Computed values

According to DFT-LDA, Ge₂SSe (Pmn2₁, No. 31) (under biaxial strain of +1.2% in the (010) plane) has a m_e* of 0.20 mₑ.

According to r²SCAN, Al₃GaN₄ (Cm, No. 8) (under biaxial strain of +0.5% in the (001) plane) has a m_e* of 0.28 mₑ.

At the PW91 level, NaCsF₂ (R3̄m, No. 166) shows a m_e* of 0.44 mₑ.

At the PBEsol+D3(BJ) level, clinoenstatite-type magnesium metagermanate shows a m_e* of 0.34 mₑ.

At the RPBE level, Ti₂ZrHfO₈ (Pm, No. 6) (uniaxial [001] strain of -1%) shows a m_e* of 1.00 mₑ.

At the GFN1-xTB (tight binding) level, SnSi7C8 (P3m1) shows a m_e* of 0.76 mₑ.

According to GGA-PBEsol, sinoite (disilicon dinitride oxide) has a m_e* of 0.46 mₑ.

At the GGA-PBEsol level, Zn₂Pb₂STe₃ (Pm, No. 6) shows a m_e* of 0.12 mₑ.